DFT results

Q: What does HSE06-D3(BJ) on r2SCAN+rVV10 geometries give for monolayer MoS2 on a polar monolayer of CuGaP2Se6 (2×2 on 1×1 cells, the polar layer strained to fit, the polar layer's dipole towards MoS2, which lies on its side with the Cu) (remark: not checked against measurements)?
A: The out-of-plane electrostatic potential difference Δφ, vacuum above minus below is 0.292 V.

Task: estimate the RPBE//rev-vdW-DF2 result for the reaction BH2F* → BH2* + F* on Ru(0001) (remark: a bond is so stretched that an adsorbate may be little more than its pieces).
Answer: activation energy (E_a) relative to the adsorbed reactant state 1.47 eV

Task: estimate the LDA result for wurtzite-type Al₀.₆₇Sc₀.₃₃N containing Hf at 12.5% of cation sites and charge-balancing cation vacancies at 4.17% of cation sites (zero pressure, one Al₂₄Sc₁₆Hf₆N₄₈ SQS) (remark: the same calculation in r2SCAN+rVV10 missed its lab check; functionals disagree widely).
Answer: squared thickness-mode coupling factor k_t² 40.0 %

Task: estimate the r2SCAN with HSE06 band edges result for Mg on Ga's site in ZnInGaO4 (space group R3m) (remark: a further charge may be stable; this method missed its lab check).
Answer: highest stable charge state 0.00 e and minimum stable charge state -1 e

Task: estimate the r2SCAN+rVV10 result for the reaction Ru(acac)3 → Ru(acac)2* + acac* (Ru(acac)3 = tris(acetylacetonato)ruthenium) on amorphous Ta2O5 with 4.7 OH per nm² (1.27 nm² cell) (remark: this method missed its lab check on barriers; a lower path may exist; crowded by its periodic images; one patch of a glass that a learned potential made; other bonds change too; the saddle may be that of another motion; the slab has a lower form).
Answer: activation energy from the adsorbed state 2.51 eV and TS energy relative to separated reactants 0.59 eV

Task: estimate the r²SCAN result for W on Ir's site at the coherent twin boundary on (111) in Ir (space group Fm-3m) (remark: this method missed its lab check; the reference site may not be converged).
Answer: change in fault energy per 1% of sites, estimated for a dilute random solid solution -9.6 mJ/m²

Task: estimate the r2SCAN+rVV10 result for RuO4 adsorbed on a full inhibitor layer of trimethoxy(phenyl)silane (bound by SiPh(OMe)3 + H* → SiC8H11O2* + CH4O; 2.1 per nm²), less one molecule per cell, on a-SiO₂ with a surface OH coverage of 4.1 per nm² (1.45 nm² supercell) (remark: not checked against measurements; one patch of a glass that a learned potential made; the reference layer relaxed to a lower form; the slab has a lower form).
Answer: ΔE_ads for the molecularly adsorbed state (negative = stable) -0.60 eV

Q: What does B3LYP-D4/C-PCM give for the first transition state in the aqueous cleavage of the Si-H bond of Si(OH)F2-H by HF (3 further explicit waters, etchant at 1 mol/L, associative path; at this point: Si-F forms and H transfer)?
A: The Si(central)–H(leaving) bond length is 1.456 Å, the unsigned wavenumber of the imaginary mode is 210 cm-1, the Si-F distance (forming bond) is 2.316 Å and the forming bond–leaving group bond angle is 74 deg.

Q: What does r²SCAN give for nitrogen at the Σ7 (321)[1̄11] symmetric tilt grain boundary in body-centered cubic molybdenum (solute coverage of one atom per 0.93 nm²) (remark: only its sign was checked against measurements)?
A: The change in ideal work of separation per segregant atom, Rice-Wang thermodynamic model, segregant at its most favourable site on either fracture surface (negative if embrittling) is -0.61 eV and the change in work of separation per unit area (solute at its most stable site on either fracture surface) is -0.11 J m⁻².

Q: What does transition-state theory on r2SCAN+rVV10 give for the reaction O-H* + HfCl4 → O-HfCl3* + HCl at a full inhibitor layer of trimethoxy(phenyl)silane (bound by SiPh(OMe)3 + H* → SiC8H11O2* + CH4O; 2.5 per nm²) on a-HfO₂ with a surface OH coverage of 6.7 per nm² (in-plane cell area 1.19 nm², pressure of the gas 10 Pa) (remark: not checked against measurements; an unconfirmed saddle; one patch of a glass that a learned potential made; other bonds change too; with estimated vibrations)?
A: The log10 of the net rate per site in s⁻¹ at 150 °C, for this reaction in the absence of competing ones is -6.4, the log10 of the net rate per site in s⁻¹ at 250 °C, for this reaction in the absence of competing ones is -5.5 and the log10 of the net rate per site in s⁻¹ at 350 °C, for this reaction in the absence of competing ones is -4.9.

Task: estimate the HSE06-D3//r2SCAN+rVV10 result for HCl adsorbed on bare monoclinic ZrO2(001) (coverage 0.93 per nm², reacted: split into Cl (on Zr) and H (on O), 1 Cl-H bond opened) (remark: not checked against measurements; the surface is metastable, as it has a lower form).
Answer: reaction energy for chemisorption from the gas, with reaction at the surface (negative = exothermic) -3.09 eV

Q: What does r2SCAN+rVV10 give for tetragonal (P42/nmc) Hf0.5Zr0.5O2 with Lu on 3.12% of the cation sites and Ta on 3.12% of the cation sites (stress-free, one quasi-random Hf15Zr15LuTaO64 cell) (remark: this method missed its lab check; functionals disagree widely)?
A: The mean static dielectric constant at fixed strain is 84.3, the smallest principal static relative permittivity, strain-clamped is 18.1, the ε_2^S (static, ε_1^S ≤ ε_2^S ≤ ε_3^S, principal values) is 106.6 and the maximum principal value of the clamped static dielectric tensor (constant strain) is 128.3.

Q: What does ωB97M-V/SMD//B3LYP-D4 with no outer waters give for the aqueous equilibrium [Si(C6H5O2)(OH)3] + C6H6O2 ⇌ [Si(C6H5O2)2(OH)2] + H2O (ligand, in any protonation state: catecholate) (remark: not checked against measurements, and ωB97M-V/SMD's mean absolute error on binding constants is 8.1 log units)?
A: The log10(K_eq) at T = 25 °C is -1.9 and the standard reaction Gibbs energy at 25 °C is 11.1 kJ mol⁻¹.

Task: estimate the LDA on rescaled PBEsol geometries result for a surface step running in the [010] direction on the (100) facet with aluminum termination of cubic nickel monoaluminide (space group Pm3̄m, #221) (unreconstructed single-layer step, vicinal (501) surface, terrace width 14.3 Å, second most stable edge termination in PBEsol at mid-range chemical potentials, lowest-coordinated atom Al (CN 6), 0.5 excess Al atoms per period relative to bulk and terraces) (remark: the same calculation in r2SCAN+rVV10 missed its lab check; may include a rearrangement that the flat terrace's cell can't make).
Answer: step formation energy per period at chemical potentials midway between the elemental limits 544 meV, step energy per unit length at chemical potentials midway between the pure-element limits 191.6 meV/Å, step energy per repeat unit under Ni-rich conditions (Δμ_Ni = 0 relative to elemental Ni) 898 meV and step energy per repeat unit under Al-rich conditions (Δμ_Al = 0 relative to elemental Al) 189 meV

Task: estimate the B2GP-PLYP-D3(BJ)//ωB97X-D3(BJ) result for the gas-phase dissociative ionization e⁻ + Ir(NH2)3 → Ir(NH2)2 + NH2⁺ + 2 e⁻ (remark: not checked against measurements; includes a large, rough spin-orbit shift).
Answer: minimum energy thermochemically required for the reaction at 0 K 14.57 eV

Q: What does r²SCAN give for the Σ19 (532)[-111] symmetric tilt grain boundary in fcc Rh?
A: The radius of the largest empty sphere, measured to the nearest atom center is 2.19 Å.

Task: estimate the RPBE + dilute-defect thermodynamics with r2SCAN vibrations result for a missing Si atom (v_Si) in rhombohedral calcium disilicide (space group R3̄m, #166) (Wyckoff multiplicity 6, site symmetry 3m, lowest-energy configuration found) (remark: the same calculation in r2SCAN missed its lab check on diffusion in compounds).
Answer: log₁₀ of the thermal-equilibrium defect concentration per lattice site at 400 °C at exact stoichiometry -5.3, base-10 logarithm of the equilibrium number of defects per lattice site at 400 °C in off-stoichiometric material with 0.2 at.% excess calcium -2.2 and base-10 logarithm of the equilibrium number of defects per lattice site at 400 °C in off-stoichiometric material with 0.2 at.% excess silicon -6.9

Task: estimate the r2SCAN+rVV10 result for a neutral As atom on Si's site in 4H-SiC(0001) covered by adsorbed hydrogen (0.98 nm² supercell) (remark: this method missed its lab check; a state is metallic, and so sensitive to the k-mesh).
Answer: segregation energy from the fifth atomic layer to the top atomic layer (negative if favourable) -0.23 eV, segregation energy from the fifth atomic layer to the third atomic layer (negative if favourable) -0.01 eV and segregation energy from the fifth atomic layer to the top atomic layer, with that site's H gone to the gas as ½ H2 (negative if favourable) -2.27 eV

Task: estimate the harmonic transition-state theory on rev-vdW-DF2 result for the reaction Ta((CH3)3CNH)(NH3)* → Ta((CH3)3CNH2)(NH2)* on N-terminated ε-TaN(10-11) (remark: this method missed its lab check on barriers).
Answer: log10(k_1/s⁻¹), forward step, T = 200 °C 2.7, log10(k_1/s⁻¹), forward step, T = 300 °C 4.4, log10(k_1/s⁻¹), forward step, T = 400 °C 5.6 and 300 °C reverse rate constant, log10(k/s⁻¹) 4.5

Task: estimate the CCSD(T)//ωB97X-D3(BJ) result for the gas-phase dissociative ionization e⁻ + BMe2(PH3) → BMe(PH3)⁺ (rearranged) + CH3 + 2 e⁻ (remark: not checked against measurements; a structure keeps a stray imaginary mode).
Answer: minimum energy thermochemically required for the reaction at 0 K 9.65 eV

Q: What does RPBE give for interfacial Cu in the Mo(110)/N-TiN(111) coincidence interface (N-terminated TiN) (1 solute per 0.98 nm², 14:13 surface unit cell match, twist angle 0.8°, TiN strain 0.2% and -2.7%) (remark: the same calculation in r2SCAN missed its lab check; an idealized interface, with no sites tried inside the TiN; the fracture surfaces are metastable)?
A: The solute-induced change in the work of separation per solute atom in the Rice-Wang model, solute on the TiN side after fracture (negative = embrittling) is -0.79 eV.

Task: estimate the B2GP-PLYP-D3(BJ)//ωB97X-D3(BJ) result for ion-pair production in the gas phase (e + MoBr₂(CO)₂ → CO⁺ + MoBr₂(CO)⁻ + e) (remark: not checked against measurements).
Answer: minimum energy thermochemically required for the reaction at 0 K 13.48 eV

Q: What does r2SCAN-D4//ωB97X-D3(BJ) give for the gas-phase ion-pair formation e⁻ + AlCl2(OH2) → AlCl2⁻ + H2O⁺ + e⁻ (remark: not checked against measurements)?
A: The minimum energy thermochemically required for the reaction at 0 K is 11.12 eV.

Q: What does r2SCAN + T-matrix and Boltzmann transport give for an As-for-N substitution (As_N) in β-silicon nitride (space group P6₃/m, #176) (6h position of the nitrogen sublattice, defect charge +2, arsenic shifted off the lattice site as in a vacancy-interstitial complex, scattering by free carriers ignored, mean over crystal directions) (remark: this method missed its lab check on dopants that give free carriers; the defect's scattering is probably a little low; this method makes the pure crystal's conductivity far too high)?
A: The 300 K lattice thermal conductivity at a defect density of 1E17 cm-3 is 203 W/mK, the lattice thermal conductivity at 300 K for a defect concentration of 1 × 10¹⁸ cm⁻³ is 190 W/mK, the 300 K lattice thermal conductivity at a defect density of 1E19 cm-3 is 134 W/mK and the lattice thermal conductivity at 300 K for a defect concentration of 1 × 10²⁰ cm⁻³ is 55.2 W/mK.

Q: What does GGA-PBEsol give for oxygen-deficient Mg-doped rutile TiO₂ (1 Ti-site Mg and 1 O vacancy in 8 f.u.) (lowest-energy config. found, (001) film, 0% biaxial strain, SG Cm, ideal rutile axes a ≤ b, single-domain, 0 K, const. strain) (remark: the same calculation in r2SCAN+rVV10 missed its lab check; the cell is polar, so this may be a frozen ferroelectric's response; r2SCAN+rVV10 missed a lab check of how strain shifts anatase's soft mode; undoped rutile TiO2 comes out much too soft)?
A: The out-of-plane ΔP at 1 MV/cm (softer polarity) is 10.66 μC/cm² and the out-of-plane energy storage density at 1 MV/cm (softer polarity) is 4.98 J/cm³.

Q: What does r²SCAN give for brittle cleavage along a (111) sheet of Cu solutes occupying Ag lattice sites in cubic elemental silver (space group Fm3̄m, #225) (3.42 Cu atoms/nm² (1 per 4 primitive in-plane cells), charge-neutral supercell, cleavage plane between atomic layers 2.37 Å apart, Cu in the crystal prior to cleavage)?
A: The Bader charge on Cu is 0.10 e, the shortest Cu-Ag interatomic distance is 2.829 Å and the length increase ΔL perpendicular to the sheet is -0.12 Å.

Task: estimate the HSE06-D3(BJ)//r2SCAN+rVV10 result for the reaction Ge-H* + SiH2Cl2 → Ge-SiH2Cl* + HCl on Ge(100) (2×1) reconstructed surface with every dimer atom capped by one H (1.28 nm² supercell) (remark: r2SCAN+rVV10 missed its lab check on barriers).
Answer: activation energy from the adsorbed state 1.69 eV and TS energy relative to separated reactants 1.25 eV

Q: What does ωB97M-V/SMD//B3LYP-D4 give for the intermediate in the aqueous cleavage of the Ge-H bond of GeH(GeH3)2-H (a cluster model of germanium) by OH⁻ with N(CH3)4⁺ (3 further explicit waters, etchant at 1 mol/L, its parts already together, direct path with no adduct; at this point: with the bond broken and a new group on the center)?
A: The IAO-derived charge of the germanium center is 0.56 e, the leaving-hydrogen IAO charge is -0.59 e and the Ge–O Wiberg index for the newly created bond is 0.75.

Q: What does r²SCAN give for an N vacancy near the interface of Si3N4 on the polar faces of Al0.25Ga0.75N (1.8 Å into the amorphous Si3N4 from interface 2, the N face, (000-1), of Al0.25Ga0.75N against Si3N4, at a site bonded to 3 Si) (remark: one site in one model; the carrier is trapped on other atoms nearby; the same calculation in HSE06 missed its lab check)?
A: The spacing of the (q/q−1) and (q+1/q) charge transition levels, U_eff = ε(q/q−1) − ε(q+1/q), at q = +1 is 1.30 eV and the spacing of the (q/q−1) and (q+1/q) charge transition levels, U_eff = ε(q/q−1) − ε(q+1/q), at q = 0 is -1.31 eV.

Task: estimate the scalar-relativistic r2SCAN result for the isolated neutral Al–Hg diatomic system (lowest electronic state located, positive if the negative end points away from Hg).
Answer: dipole moment μ at an interatomic distance of 0.25 Å -3.96 D, dipole moment μ at an interatomic distance of 0.3 Å -4.71 D, dipole moment μ at an interatomic distance of 0.35 Å -2.91 D, dipole moment μ at an interatomic distance of 0.4 Å -1.57 D, dipole moment μ at an interatomic distance of 0.45 Å -0.62 D and dipole moment μ at an interatomic distance of 0.5 Å -0.05 D

Task: estimate the ωB97X-D3(BJ) result for gaseous Mo(NtBu)2Br2 (name: dibromobis(tert-butylimido)molybdenum).
Answer: zero-point vibrational energy (ZPVE) 7.008 eV

Task: estimate the HSE06 result for B2 HgLu (r2SCAN-optimized geometry).
Answer: ballistic-limit conductance per cross-sectional area, current crossing the (001) plane 0.541 ×10¹⁵ S/m², ballistic-limit conductance per cross-sectional area, current crossing the (110) plane 0.642 ×10¹⁵ S/m² and ballistic-limit conductance per cross-sectional area, current crossing the (111) plane 0.687 ×10¹⁵ S/m²